Relaxed structures from a DFT study of these cases:
- an O vacancy with added N near the interface of orthorhombic Hf0.5Zr0.5O2(100) on amorphous Al2O3
- an O vacancy near the interface of orthorhombic Hf0.5Zr0.5O2(100) on amorphous Al2O3

They can include metastable forms and reference structures, such as a clean host or a free molecule. Learned potentials proposed many of the starting structures, and made any amorphous part.

A periodic cell (Al54Hf25NO180Zr25, charge -2, net moment 1 μB), relaxed in r2SCAN:
285
Lattice="11.3069 0 0 0.0483 11.343 0 0 0 24.4208" pbc="T T T"
O 7.114 3.955 0.018
O 6.189 1.598 0.07
O 1.375 3.403 0.147
O 3.614 8.178 0.118
O 7.535 8.673 0.106
O 4.485 10.77 0.094
O 4.692 4.479 0.213
O 8.623 6.108 0.158
O 10.083 10.063 0.382
O 8.997 2.172 0.51
O 11.13 6.443 0.506
O 1.82 10.982 0.51
Zr 6.421 11.114 0.955
Zr 1.914 1.653 1.135
Zr 4.146 6.389 1.061
Zr 8.864 4.245 1.153
Zr 11.107 8.305 1.242
Hf 1.08 5.067 1.42
Hf 5.546 3.048 1.457
Hf 7.556 7.211 1.511
Hf 3.261 9.736 1.473
Hf 9.881 0.611 1.554
O 3.791 1.83 1.777
O 8.172 10.946 1.95
O 10.657 4.044 2.06
O 1.56 8.6 2.06
O 5.937 6.156 2.218
O 9.446 7.921 2.417
O 0.424 1.14 2.492
O 2.801 5.646 2.528
O 5.102 10.221 2.472
O 7.315 3.417 2.552
O 6.073 1.227 2.682
O 3.88 8.007 2.73
O 1.64 3.405 2.769
O 8.375 5.674 2.795
O 10.578 10.278 2.861
O 0.38 6.422 3.083
O 7.1 8.541 3.1
O 2.653 10.947 3.115
O 9.401 1.762 3.213
O 4.878 3.938 3.209
Zr 4.362 0.657 3.736
Zr 8.808 9.667 3.726
Zr 11.156 2.901 3.79
Zr 2.127 7.445 3.801
Zr 6.594 5.139 3.881
Hf 7.566 1.853 4.084
Hf 3.077 4.097 4.123
Hf 9.89 6.379 4.084
Hf 5.34 8.673 4.104
Hf 0.813 10.911 4.109
O 3.167 2.039 4.604
O 10.002 4.348 4.644
O 0.95 8.874 4.635
O 7.712 11.133 4.603
O 5.446 6.631 4.686
O 0.156 1.296 5.134
O 2.425 5.844 5.137
O 9.227 8.111 5.091
O 4.695 10.414 5.129
O 6.951 3.545 5.191
O 5.801 1.332 5.35
O 1.312 3.579 5.395
O 8.106 5.85 5.38
O 3.571 8.15 5.379
O 10.375 10.39 5.425
O 8.853 2.029 5.825
O 4.368 4.309 5.829
O 11.144 6.575 5.801
O 6.641 8.861 5.794
O 2.098 11.091 5.829
Zr 1.959 1.809 6.421
Zr 8.757 4.099 6.431
Zr 4.238 6.387 6.423
Zr 11.018 8.652 6.417
Zr 6.512 10.931 6.408
Hf 9.989 0.624 6.743
Hf 0.979 5.165 6.741
Hf 7.776 7.44 6.727
Hf 5.502 2.889 6.763
Hf 3.271 9.719 6.761
O 6.099 6.265 7.245
O 3.805 1.727 7.279
O 10.603 4.009 7.289
O 1.564 8.578 7.278
O 8.347 10.822 7.29
O 2.758 5.663 7.734
O 0.475 1.113 7.757
O 7.274 3.428 7.784
O 9.546 7.95 7.761
O 5.078 10.198 7.816
O 6.182 1.166 8.023
O 8.469 5.686 7.998
O 3.925 7.971 8.011
O 10.684 10.205 8.032
O 1.626 3.411 8.056
O 7.183 8.523 8.448
O 9.411 1.798 8.475
O 4.902 4.008 8.488
O 0.398 6.315 8.453
O 2.695 10.818 8.498
Zr 6.634 5.189 9.028
Zr 2.146 7.426 9.026
Zr 4.409 0.603 9.059
Zr 11.119 2.886 9.062
Zr 8.85 9.739 9.095
Hf 0.838 10.856 9.319
Hf 7.619 1.88 9.431
Hf 3.1 4.053 9.373
Hf 9.905 6.413 9.359
Hf 5.407 8.633 9.422
O 5.388 6.578 9.834
O 3.184 2.001 9.919
O 0.96 8.839 9.917
O 7.75 11.217 9.942
O 10.058 4.387 9.978
O 0.197 1.228 10.341
O 2.45 5.787 10.27
O 6.982 3.612 10.389
O 9.342 8.132 10.423
O 4.787 10.37 10.525
O 8.073 5.919 10.563
O 10.343 10.46 10.635
O 5.736 1.388 10.726
O 1.332 3.527 10.741
O 3.566 8.143 10.697
O 6.833 8.937 10.996
O 8.891 2.065 11.164
O 4.356 4.308 11.204
O 11.156 6.622 11.19
O 2.152 10.953 11.215
Zr 1.909 1.585 11.55
Zr 4.132 6.362 11.642
Zr 8.653 4.205 11.679
Zr 11.103 8.783 11.661
Zr 6.538 10.922 11.763
Hf 0.856 5.096 11.924
Hf 7.915 7.47 11.965
Hf 5.39 2.849 12.143
Hf 10.025 0.639 12.172
Hf 3.526 9.661 12.188
O 5.948 6.875 12.36
O 10.498 4.144 12.643
O 3.498 1.992 12.746
O 8.495 10.675 12.701
O 2.418 5.963 12.778
O 1.514 8.549 12.832
O 0.394 1.655 12.964
O 7.064 3.633 12.973
O 8.439 5.781 13.117
O 9.707 8.118 13.123
O 11.127 10.385 13.129
O 6.506 1.218 13.212
N 5.326 10.148 13.331
O 3.872 7.806 13.444
O 9.373 1.999 13.848
Al 10.93 2.986 13.938
O 1.397 3.876 13.931
Al 5.684 7.818 13.939
O 7.43 8.266 13.853
O 2.84 10.482 13.952
O 4.424 3.83 14.131
Al 2.139 7.212 14.062
Al 8.705 9.527 14.087
Al 7.721 2.547 14.23
Al 2.93 2.893 14.183
Al 1.194 9.912 14.203
O 0.316 6.368 14.456
Al 6.322 0.212 14.712
Al 7.686 5.635 14.701
Al 10.142 7.308 14.705
O 5.956 6.084 14.792
Al 4.24 9.991 15.022
Al 4.493 5.189 15.197
O 1.589 8.425 15.322
O 7.799 10.544 15.269
O 8.025 4.026 15.364
Al 0.963 4.961 15.39
O 2.786 5.857 15.382
O 10.043 9.003 15.419
O 6.928 1.704 15.525
O 2.39 2.061 15.537
O 5.274 8.511 15.532
O 10.786 3.873 15.572
O 8.91 6.524 15.728
O 0.759 10.958 15.664
O 5.021 0.005 15.873
Al 1.681 0.876 16.5
Al 9.307 3.954 16.594
O 3.247 9.935 16.554
Al 11.013 9.921 16.6
O 4.462 4.868 16.949
Al 6.13 8.134 17.02
Al 2.224 8.637 16.967
Al 8.204 10.295 16.958
Al 7.294 1.941 17.174
O 9.056 2.301 17.245
O 1.177 5.206 17.212
O 7.872 8.606 17.329
O 6.642 6.441 17.443
Al 2.934 5.655 17.45
O 9.822 10.88 17.461
Al 4.354 11.003 17.508
Al 8.555 6.843 17.633
O 0.485 1.396 17.734
O 7.323 0.266 17.808
O 3.09 7.371 17.794
O 0.72 9.145 17.835
O 2.793 0.632 17.872
Al 5.955 4.826 17.905
O 5.359 9.405 17.95
O 6.445 3.173 17.964
O 8.943 5.035 17.965
Al 10.122 1.21 18.135
O 10.324 7.108 18.251
Al 0.216 5.815 18.583
O 5.054 0.272 19.035
Al 1.637 1.07 19.172
O 3.102 5.324 19.287
Al 0.036 8.301 19.31
Al 6.888 0.072 19.502
O 1.201 6.959 19.5
Al 4.982 9.209 19.623
O 10.156 2.046 19.745
O 1.647 2.824 19.749
O 10.826 4.69 19.748
O 5.848 4.935 19.67
O 7.975 6.788 19.723
Al 3.049 7.219 19.757
O 3.204 9.187 19.842
Al 9.019 5.112 19.937
O 4.975 7.467 19.881
O 0.52 11.169 19.981
O 8.708 0.112 20.138
O 9.828 8.878 20.134
Al 3.027 3.865 20.235
O 4.423 2.82 20.31
O 8.113 3.666 20.313
Al 6.3 6.452 20.337
O 6.774 1.606 20.392
Al 0.038 3.153 20.39
Al 6.257 3.358 20.427
O 6.39 9.986 20.384
O 2.747 0.534 20.521
Al 4.429 1.068 20.459
Al 8.569 1.928 20.646
Al 2.041 10.227 20.749
Al 10.232 10.573 20.664
O 0.823 8.914 20.973
Al 8.902 7.674 21.141
O 9.321 5.966 21.556
O 3.037 7.156 21.811
O 2.494 4.279 21.93
O 4.986 0.292 21.984
O 7.748 8.694 22.041
O 0.178 2.732 22.105
O 6.418 6.254 22.075
Al 6.308 10.296 22.126
O 6.19 3.528 22.252
O 8.709 2.056 22.416
O 0.466 6.333 22.439
Al 0.273 8.094 22.415
O 2.776 10.082 22.419
O 10.307 10.546 22.417
Al 2.125 5.885 22.648
O 5.293 8.885 22.573
Al 3.588 8.54 22.81
Al 1.757 2.964 22.9
O 9.868 7.966 22.895
Al 3.621 0.128 23.119
Al 6.595 7.774 23.115
Al 7.235 2.501 23.348
Al 10.054 5.984 23.289
O 2.713 1.595 23.373
Al 10.16 2.454 23.431
Al 6.039 4.981 23.395
Al 8.849 9.57 23.411
O 7.433 10.863 23.391
O 10.03 4.212 23.767
O 0.819 8.92 23.834
Al 0.252 10.663 23.826
O 11.142 1.084 24.226
O 5.915 6.68 24.328
O 2.421 5.83 24.375

A periodic cell (Al54Hf25NO180Zr25, charge -2, net moment 1 μB), relaxed in r2SCAN:
285
Lattice="11.3069 0 0 0.0483 11.343 0 0 0 24.4208" pbc="T T T"
O 7.117 3.955 0.002
O 6.191 1.602 0.059
O 1.374 3.404 0.144
O 3.62 8.18 0.11
O 7.537 8.685 0.113
O 4.489 10.778 0.091
O 4.698 4.486 0.205
O 8.623 6.112 0.151
O 10.091 10.069 0.388
O 9.017 2.177 0.521
O 11.131 6.443 0.504
O 1.823 10.985 0.509
Zr 6.428 11.111 0.941
Zr 1.914 1.651 1.126
Zr 8.866 4.244 1.141
Zr 4.146 6.39 1.052
Zr 11.108 8.306 1.236
Hf 5.545 3.047 1.443
Hf 1.08 5.065 1.411
Hf 9.884 0.61 1.546
Hf 7.554 7.208 1.501
Hf 3.262 9.735 1.459
O 3.794 1.829 1.77
O 8.173 10.945 1.951
O 10.656 4.049 2.059
O 1.558 8.605 2.061
O 5.934 6.156 2.213
O 9.446 7.916 2.41
O 0.423 1.133 2.48
O 7.313 3.411 2.535
O 2.801 5.639 2.52
O 5.104 10.211 2.454
O 6.071 1.22 2.675
O 3.874 8 2.722
O 1.639 3.396 2.761
O 8.372 5.668 2.786
O 10.576 10.269 2.864
O 0.38 6.42 3.075
O 7.101 8.536 3.091
O 2.654 10.948 3.101
O 9.402 1.762 3.207
O 4.878 3.935 3.198
Zr 4.36 0.647 3.718
Zr 8.807 9.657 3.714
Zr 11.154 2.895 3.776
Zr 2.123 7.437 3.791
Zr 6.593 5.134 3.868
Hf 7.568 1.848 4.065
Hf 3.079 4.09 4.108
Hf 9.89 6.372 4.07
Hf 5.339 8.659 4.086
Hf 0.816 10.898 4.096
O 3.179 2.029 4.595
O 10.005 4.341 4.636
O 0.958 8.863 4.639
O 7.725 11.125 4.599
O 5.441 6.619 4.68
O 0.15 1.28 5.103
O 2.416 5.831 5.122
O 9.223 8.098 5.081
O 4.694 10.396 5.091
O 6.943 3.534 5.165
O 5.806 1.31 5.344
O 1.316 3.558 5.386
O 8.101 5.838 5.369
O 3.564 8.133 5.374
O 10.384 10.368 5.436
O 8.845 2.024 5.811
O 4.355 4.301 5.818
O 11.14 6.569 5.789
O 6.64 8.855 5.779
O 2.103 11.091 5.805
Zr 1.945 1.795 6.404
Zr 8.759 4.091 6.417
Zr 4.23 6.377 6.42
Zr 11.013 8.634 6.423
Zr 6.516 10.915 6.392
Hf 9.977 0.613 6.727
Hf 5.5 2.881 6.736
Hf 0.981 5.154 6.729
Hf 7.782 7.43 6.714
Hf 3.266 9.709 6.737
O 6.088 6.269 7.235
O 3.788 1.721 7.263
O 10.597 3.993 7.272
O 1.542 8.601 7.295
O 8.324 10.815 7.283
O 0.452 1.119 7.689
O 7.263 3.422 7.736
O 2.75 5.669 7.715
O 9.539 7.947 7.75
O 5.05 10.218 7.74
O 6.153 1.167 8.001
O 1.622 3.401 8.038
O 8.459 5.677 7.975
O 3.908 7.97 8
O 10.641 10.217 8.059
O 0.393 6.305 8.419
O 7.178 8.517 8.43
O 9.402 1.775 8.462
O 4.895 3.974 8.473
O 2.674 10.823 8.466
Zr 4.384 0.602 9.031
Zr 6.635 5.158 9.011
Zr 2.132 7.41 9.046
Zr 11.127 2.857 9.053
Zr 8.831 9.73 9.133
Hf 0.844 10.787 9.318
Hf 7.62 1.844 9.415
Hf 3.103 4.01 9.387
Hf 9.915 6.388 9.352
Hf 5.417 8.564 9.404
O 5.374 6.529 9.817
O 3.156 1.965 9.918
O 0.909 8.803 9.921
O 7.661 11.183 9.906
O 10.045 4.345 9.954
O 0.24 1.182 10.23
O 2.434 5.749 10.247
O 7.037 3.593 10.318
O 9.316 8.101 10.393
O 4.74 10.298 10.37
O 8.075 5.891 10.535
O 5.673 1.431 10.663
O 1.296 3.488 10.722
O 3.541 8.1 10.687
O 10.255 10.459 10.703
O 6.809 8.888 11.02
O 11.161 6.576 11.118
O 8.876 1.97 11.176
O 4.329 4.268 11.192
O 2.138 10.887 11.207
Zr 1.828 1.508 11.546
Zr 4.096 6.317 11.646
Zr 8.618 4.134 11.656
Zr 11.052 8.755 11.729
Zr 6.357 10.958 11.678
Hf 0.818 5.058 11.903
Hf 7.929 7.376 11.948
Hf 5.274 2.774 12.22
Hf 3.59 9.63 12.177
Hf 9.887 0.523 12.32
O 5.907 6.835 12.344
O 10.452 4.128 12.629
O 3.346 2.028 12.753
O 2.373 5.92 12.768
O 8.278 10.67 12.752
O 0.307 1.641 12.937
O 7.049 3.432 12.938
O 1.467 8.522 12.862
O 9.72 7.93 13.04
O 8.305 5.651 13.072
O 11.148 10.385 13.145
O 6.017 1.09 13.227
O 3.818 7.734 13.44
N 5.577 9.789 13.469
O 9.332 2.024 13.939
Al 10.911 2.998 13.937
O 1.324 3.886 13.921
Al 7.464 9.644 13.942
Al 5.576 7.712 13.958
O 7.44 7.911 14.025
O 2.933 10.428 13.95
O 4.388 3.793 14.122
Al 2.089 7.183 14.06
Al 2.845 2.935 14.182
Al 1.234 9.891 14.227
Al 7.81 2.795 14.377
O 0.316 6.417 14.498
Al 7.676 5.873 14.717
Al 10.161 7.471 14.745
Al 6.189 0.452 14.844
O 5.884 6.025 14.794
Al 4.275 9.911 15.091
Al 4.461 5.126 15.223
O 1.69 8.42 15.338
O 8.001 4.218 15.415
Al 0.929 4.992 15.408
O 2.759 5.781 15.403
O 7.572 10.633 15.354
O 6.889 1.888 15.535
O 2.373 2.17 15.596
O 10.761 3.905 15.572
O 5.236 8.408 15.608
O 10.207 8.988 15.594
O 0.854 10.989 15.677
O 8.988 6.559 15.771
O 4.911 0.062 15.903
Al 1.704 0.936 16.52
Al 9.315 4.081 16.605
O 3.28 9.907 16.617
Al 11.098 9.98 16.654
Al 8.276 10.308 16.933
O 4.466 4.843 16.977
Al 2.248 8.617 16.999
Al 6.143 8.139 17.077
Al 7.316 1.992 17.215
O 9.061 2.389 17.208
O 1.156 5.211 17.244
O 7.888 8.639 17.34
O 6.678 6.453 17.442
Al 2.925 5.628 17.462
O 9.862 10.961 17.451
Al 8.61 6.897 17.634
Al 4.332 11.011 17.554
O 0.504 1.445 17.748
O 7.379 0.31 17.802
O 3.107 7.342 17.815
O 2.793 0.651 17.895
Al 5.97 4.856 17.913
O 0.788 9.19 17.902
O 6.459 3.197 18.034
O 8.962 5.088 18.013
O 5.393 9.439 17.978
Al 10.132 1.292 18.093
O 10.351 7.136 18.308
Al 0.23 5.834 18.624
O 5.081 0.313 19.029
Al 1.643 1.084 19.196
O 3.103 5.318 19.303
Al 0.068 8.324 19.336
Al 6.908 0.086 19.493
O 1.224 6.971 19.535
Al 4.997 9.215 19.642
O 10.144 2.064 19.729
O 5.855 4.968 19.676
O 7.98 6.83 19.744
O 1.648 2.828 19.775
O 10.836 4.704 19.782
Al 3.066 7.214 19.761
O 4.991 7.477 19.883
O 3.225 9.198 19.857
Al 9.029 5.138 19.952
O 0.537 11.199 20.016
O 8.702 0.122 20.177
Al 3.03 3.867 20.249
O 9.85 8.906 20.153
O 4.432 2.835 20.307
O 8.125 3.687 20.326
Al 6.318 6.472 20.35
O 6.779 1.622 20.393
Al 0.032 3.157 20.395
Al 6.267 3.376 20.391
O 6.4 10.008 20.387
O 2.777 0.544 20.531
Al 4.458 1.088 20.464
Al 8.569 1.941 20.653
Al 10.24 10.603 20.675
Al 2.059 10.241 20.757
O 0.845 8.931 20.993
Al 8.912 7.702 21.142
O 9.325 5.992 21.567
O 3.058 7.154 21.816
O 2.495 4.282 21.941
O 5.009 0.31 21.991
O 0.171 2.726 22.107
O 6.431 6.271 22.085
O 7.759 8.718 22.05
Al 6.331 10.309 22.125
O 6.181 3.547 22.232
O 8.704 2.066 22.423
O 0.472 6.346 22.443
Al 0.28 8.105 22.421
O 2.791 10.091 22.426
O 10.316 10.558 22.428
Al 2.13 5.892 22.645
O 5.306 8.9 22.572
Al 3.602 8.547 22.803
Al 1.753 2.964 22.896
O 9.877 7.981 22.912
Al 3.635 0.141 23.111
Al 6.605 7.789 23.12
Al 7.21 2.511 23.317
Al 10.059 5.994 23.289
O 2.715 1.6 23.373
Al 10.159 2.457 23.434
Al 6.044 4.992 23.385
Al 8.862 9.582 23.414
O 7.446 10.875 23.401
O 10.035 4.218 23.764
O 0.829 8.925 23.842
Al 0.263 10.669 23.826
O 11.15 1.088 24.226
O 5.919 6.693 24.332
O 2.421 5.834 24.374

A periodic cell (Al54Hf25NO180Zr25, charge -1), relaxed in r2SCAN:
285
Lattice="11.3069 0 0 0.0483 11.343 0 0 0 24.4208" pbc="T T T"
O 6.192 1.6 0.065
O 3.618 8.184 0.111
O 7.521 8.695 0.115
O 4.488 10.78 0.089
O 1.388 3.407 0.154
O 4.697 4.483 0.211
O 8.625 6.116 0.158
O 10.085 10.079 0.384
O 9.019 2.176 0.523
O 11.133 6.452 0.513
O 1.82 10.985 0.519
Zr 6.429 11.103 0.935
Zr 4.143 6.387 1.048
Zr 1.914 1.649 1.13
Zr 8.865 4.242 1.141
Zr 11.107 8.32 1.233
Hf 5.543 3.043 1.446
Hf 1.078 5.067 1.414
Hf 7.554 7.212 1.5
Hf 3.259 9.735 1.46
Hf 9.885 0.612 1.552
O 3.792 1.824 1.785
O 8.173 10.949 1.96
O 10.655 4.049 2.071
O 1.556 8.599 2.065
O 5.935 6.16 2.217
O 9.447 7.917 2.412
O 0.424 1.133 2.495
O 7.313 3.408 2.539
O 2.802 5.638 2.52
O 5.101 10.21 2.459
O 6.071 1.217 2.689
O 3.872 7.999 2.733
O 1.638 3.396 2.776
O 8.374 5.668 2.794
O 10.582 10.266 2.869
O 0.384 6.411 3.097
O 7.102 8.536 3.101
O 2.654 10.94 3.119
O 9.404 1.76 3.221
O 4.881 3.934 3.206
Zr 4.361 0.639 3.724
Zr 8.808 9.653 3.715
Zr 11.156 2.891 3.784
Zr 2.124 7.432 3.796
Zr 6.596 5.128 3.864
Hf 7.567 1.837 4.071
Hf 3.08 4.086 4.112
Hf 9.891 6.366 4.075
Hf 5.337 8.655 4.09
Hf 0.815 10.897 4.107
O 3.181 2.022 4.615
O 7.728 11.117 4.617
O 10.012 4.336 4.659
O 5.449 6.614 4.69
O 0.962 8.862 4.653
O 0.156 1.279 5.133
O 2.422 5.824 5.129
O 9.229 8.093 5.089
O 4.696 10.39 5.11
O 6.951 3.527 5.177
O 5.811 1.301 5.366
O 1.321 3.554 5.407
O 8.101 5.83 5.38
O 3.573 8.124 5.397
O 10.383 10.368 5.447
O 8.849 2.015 5.831
O 4.365 4.294 5.828
O 11.14 6.563 5.813
O 6.643 8.851 5.792
O 2.102 11.083 5.833
Zr 1.962 1.789 6.415
Zr 8.758 4.083 6.423
Zr 4.243 6.363 6.42
Zr 11.025 8.631 6.427
Zr 6.513 10.901 6.401
Hf 9.98 0.607 6.739
Hf 5.513 2.874 6.746
Hf 0.98 5.149 6.734
Hf 7.782 7.423 6.714
Hf 3.266 9.698 6.76
O 3.8 1.724 7.286
O 10.595 3.992 7.303
O 6.096 6.26 7.251
O 1.552 8.576 7.309
O 8.325 10.812 7.31
O 0.462 1.109 7.743
O 2.753 5.654 7.717
O 7.277 3.407 7.768
O 9.539 7.94 7.764
O 5.055 10.205 7.778
O 6.159 1.155 8.039
O 8.469 5.667 7.991
O 3.911 7.959 8.047
O 1.623 3.39 8.054
O 10.655 10.2 8.061
O 7.171 8.501 8.438
O 9.409 1.771 8.49
O 4.916 3.982 8.471
O 0.405 6.3 8.463
O 2.689 10.826 8.49
Zr 6.643 5.156 9.027
Zr 4.402 0.584 9.057
Zr 11.123 2.867 9.064
Zr 2.156 7.376 9.061
Zr 8.826 9.713 9.127
Hf 0.832 10.851 9.311
Hf 7.617 1.833 9.446
Hf 3.126 4.016 9.362
Hf 9.902 6.399 9.354
Hf 5.416 8.54 9.449
O 5.391 6.51 9.846
O 3.202 1.983 9.932
O 10.101 4.379 10.013
O 1.024 8.845 9.956
O 7.732 11.182 9.976
O 0.202 1.213 10.327
O 2.488 5.73 10.255
O 7.006 3.577 10.377
O 9.357 8.115 10.423
O 8.084 5.894 10.548
O 4.755 10.316 10.456
O 5.722 1.336 10.734
O 1.32 3.491 10.721
O 10.344 10.431 10.655
O 3.595 8.026 10.791
O 6.878 8.895 10.956
O 8.907 2.029 11.173
O 4.381 4.215 11.183
O 11.146 6.622 11.175
O 2.153 11.01 11.162
Zr 1.901 1.621 11.577
Zr 8.626 4.176 11.669
Zr 4.132 6.206 11.743
Zr 11.123 8.754 11.674
Zr 6.459 10.807 11.788
Hf 0.76 5.038 11.898
Hf 7.925 7.434 11.983
Hf 3.385 9.641 12.066
Hf 10.012 0.61 12.174
Hf 5.37 2.748 12.21
O 5.96 6.87 12.339
O 10.433 4.091 12.674
O 2.271 5.957 12.712
O 8.469 10.694 12.716
O 3.454 2.043 12.808
O 1.626 8.526 12.821
O 0.385 1.62 12.955
O 7.114 3.43 12.991
O 8.393 5.73 13.108
O 9.747 8.105 13.149
O 11.167 10.345 13.12
O 6.156 0.975 13.235
N 5.171 9.723 13.159
O 3.962 7.136 13.829
O 7.473 8.284 13.837
O 9.418 1.948 13.926
O 1.336 3.876 13.891
Al 5.701 7.849 13.913
O 2.854 10.503 13.903
Al 10.96 2.954 13.961
O 4.375 4.058 14.02
Al 2.077 7.101 14.111
Al 8.717 9.549 14.095
Al 2.936 3.047 14.206
Al 1.231 9.93 14.221
Al 7.918 2.728 14.379
O 0.28 6.355 14.486
Al 7.77 5.749 14.763
O 6.093 6.152 14.842
Al 10.207 7.398 14.774
Al 6.411 0.342 14.853
Al 4.439 5.521 15.03
Al 4.268 9.983 14.95
O 1.555 8.426 15.306
O 7.818 10.593 15.28
O 8.136 4.142 15.427
Al 0.918 4.939 15.441
O 2.602 5.753 15.436
O 10.056 9.1 15.428
O 6.984 1.838 15.523
O 5.348 8.576 15.521
O 2.407 2.207 15.574
O 10.804 3.818 15.607
O 0.798 11.021 15.651
O 5.025 0.019 15.82
O 8.977 6.618 15.776
Al 1.691 0.973 16.483
O 3.269 9.924 16.49
Al 11.043 10.009 16.61
Al 9.382 3.998 16.683
O 4.473 5.058 16.829
Al 6.166 8.171 17.009
Al 2.218 8.663 16.95
Al 8.237 10.336 16.974
Al 7.3 2.015 17.216
O 9.056 2.35 17.299
O 1.098 5.189 17.278
Al 2.885 5.65 17.405
O 7.898 8.665 17.358
O 6.692 6.499 17.475
O 9.838 10.944 17.471
Al 4.347 10.992 17.475
O 0.491 1.449 17.73
Al 8.576 6.901 17.695
O 7.313 0.316 17.775
O 2.788 0.628 17.839
Al 5.904 4.91 17.849
O 3.043 7.375 17.767
O 0.731 9.196 17.831
O 6.403 3.251 17.925
O 5.357 9.426 17.937
O 9.011 5.089 18.015
Al 10.138 1.25 18.173
O 10.336 7.169 18.29
Al 0.198 5.849 18.639
O 5.051 0.293 19.001
Al 1.647 1.09 19.16
O 3.097 5.332 19.253
Al 0.049 8.35 19.319
Al 6.881 0.096 19.477
O 1.204 6.997 19.528
O 5.832 4.974 19.636
Al 4.977 9.23 19.609
O 7.986 6.824 19.739
Al 3.048 7.231 19.721
O 10.162 2.087 19.772
O 1.649 2.837 19.752
O 10.833 4.728 19.826
O 3.199 9.21 19.82
O 4.967 7.491 19.866
Al 9.025 5.14 19.977
O 0.517 11.203 19.968
O 8.709 0.149 20.11
Al 3.025 3.887 20.219
O 9.831 8.916 20.151
O 4.421 2.841 20.286
O 8.098 3.697 20.307
Al 6.296 6.478 20.32
Al 4.441 1.089 20.436
O 6.768 1.641 20.351
Al 0.054 3.178 20.417
Al 6.242 3.397 20.39
O 6.393 10.008 20.363
O 2.759 0.551 20.502
Al 8.561 1.963 20.642
Al 2.05 10.251 20.741
Al 10.232 10.61 20.667
O 0.823 8.958 20.984
Al 8.904 7.707 21.151
O 9.3 5.996 21.589
O 3.037 7.173 21.808
O 2.493 4.295 21.922
O 5.004 0.314 21.966
O 7.743 8.724 22.047
O 0.19 2.735 22.124
O 6.407 6.275 22.063
Al 6.322 10.303 22.108
O 6.17 3.547 22.228
O 8.698 2.077 22.415
O 0.461 6.355 22.444
Al 0.275 8.115 22.412
O 2.787 10.104 22.412
O 10.3 10.582 22.421
Al 2.123 5.903 22.637
O 5.293 8.905 22.566
Al 3.588 8.555 22.8
Al 1.773 2.977 22.903
O 9.87 7.998 22.906
Al 3.643 0.146 23.104
Al 6.587 7.789 23.11
Al 7.204 2.513 23.315
Al 10.058 5.999 23.297
O 2.726 1.604 23.377
Al 10.161 2.459 23.433
Al 6.039 4.995 23.378
Al 8.851 9.591 23.411
O 7.434 10.88 23.387
O 10.04 4.221 23.773
O 0.824 8.937 23.834
Al 0.255 10.679 23.82
O 11.153 1.094 24.233
O 5.92 6.686 24.325
O 7.117 3.958 24.418
O 2.419 5.835 24.369
